{"compound": "Al2SnTe", "space_group": "I-42d", "method": "r2SCAN", "lowest optical phonon at the zone centre (negative if imaginary) [cm⁻¹]": 63.50, "mean lattice thermal conductivity at 300 K [W/(m K)]": 19.17, "lattice thermal conductivity across the c axis at 300 K [W/(m K)]": 19.82, "lattice thermal conductivity along the c axis at 300 K [W/(m K)]": 17.87, "mean lattice thermal conductivity at 300 K with a single isotope of each element [W/(m K)]": 20.52}
{"compound": "Sn₃SiO₈", "space_group": "R3̄", "method": "rigid-ion Morse (force field)", "lowest optical phonon at the zone centre (negative if imaginary) [cm⁻¹]": 110.0}
{"compound": "CuHg₂InTe₄", "space_group": "Cm", "method": "MACE-MPA-0 (machine-learned potential)", "lowest optical phonon at the zone centre (negative if imaginary) [cm⁻¹]": 23.18}
{"compound": "orthorhombic WP", "system": "+1% biaxial strain in the (010) plane", "method": "PET-OMat-S (machine-learned potential)", "lowest optical phonon at the zone centre (negative if imaginary) [cm⁻¹]": 105.1}
{"compound": "3R-MoS₂", "system": "at 4 GPa", "method": "r2SCAN+D3(BJ)", "lowest optical phonon at the zone centre (negative if imaginary) [cm⁻¹]": 298.8}
{"compound": "AuIn₂Ag₂Sb", "space_group": "R3̄m", "method": "PET-OMAD-S (machine-learned potential)", "lowest optical phonon at the zone centre (negative if imaginary) [cm⁻¹]": 20.90}
{"compound": "W3S8O", "space_group": "Cmmm", "system": "at 4 GPa", "method": "HSE06", "lowest optical phonon at the zone centre (negative if imaginary) [cm⁻¹]": -512.2}
{"compound": "GaVO₄", "space_group": "F4̄3m", "method": "r2SCAN", "lowest optical phonon at the zone centre (negative if imaginary) [cm⁻¹]": -58.65, "mean electronic relative permittivity": 2.603, "long-wavelength refractive index (mean over directions)": 1.613, "birefringence (extraordinary less ordinary index)": 0.000}
{"compound": "Mn₂Ge", "space_group": "P6₃/mmc", "system": "-0.5% biaxial strain in the (0001) plane", "method": "PBEsol", "lowest optical phonon at the zone centre (negative if imaginary) [cm⁻¹]": -73.84}
{"compound": "InGa₃As₄", "space_group": "Pmm2", "system": "-0.5% biaxial strain in the (010) plane", "method": "GFN1-xTB (tight binding)", "lowest optical phonon at the zone centre (negative if imaginary) [cm⁻¹]": 36.13}
{"compound": "Li₂TlCl₃", "space_group": "Immm", "method": "PET-MAD-S 1.6 (machine-learned potential)", "lowest optical phonon at the zone centre (negative if imaginary) [cm⁻¹]": 39.34}
{"compound": "RhNiCu₂", "space_group": "Fm3̄m", "method": "PBEsol", "lowest optical phonon at the zone centre (negative if imaginary) [cm⁻¹]": 169.7}